{"formula": "Ga4AlPAs4", "sg": "I-4m2", "case": "(100) surface, 4.0 Å film", "xc": "PBEsol", "mean distance to the nearest neighbour [Å]": 2.369, "distance between the film's outermost nuclei [Å]": 3.107, "shortest distance between two atoms [Å]": 2.281}
{"formula": "gold monosulfide (AuS)", "case": "(101̄0)-cut slab, approximately 10 Å thick", "xc": "revPBE", "work function [eV]": 5.48}